{"formula": "a-Ga₂O₃", "case": "O atom (bonded to 3 Ga; 3.37 Å from the defect) at an O vacancy (charge +2; the missing O was bonded to 3 Ga; nearest metals Ga at 2.4 Å, Ga at 2.5 Å, Ga at 2.6 Å, Ga at 3.5 Å and Ga at 3.5 Å)", "xc": "HSE06 on r2SCAN geometries", "remark": "such values missed their lab check; a learned potential made the glass; includes a lasting rearrangement of the glass", "electric quadrupole coupling constant C_Q of the O-17 nucleus [MHz]": -6.22}
{"formula": "a-InGaZnO₄", "case": "O atom (bonded to 2 Ga and 1 Zn; 3.26 Å from the defect) at interstitial H (charge +1; as a hydroxyl; nearest metals In at 2.6 Å, In at 2.6 Å, In at 2.8 Å, Ga at 3.3 Å and In at 3.3 Å)", "xc": "LAK on r2SCAN geometries", "remark": "such values missed their lab check; a learned potential made the glass", "electric quadrupole coupling constant C_Q of the O-17 nucleus [MHz]": 5.58}